r²SCAN gives FeY3 (Cmcm, #63) a mean Bader charge (Y) of 0.82 e and a mean Bader charge (Fe) of -2.45 e.
r²SCAN predicts that wurtzite AlN (P63mc, #186) has a bulk modulus of 210 GPa. Experiment gives AlN (P63mc) a bulk modulus of 207.9 GPa (hexagonal).
r²SCAN predicts that CuPtNi (P4/nmm, #129) has a formation energy of -0.09 eV per atom.
r2SCAN+U+rVV10 predicts that Fe2LiCl6 (C2, #5) has a distance to the next valence band of its spin of 0.71 eV.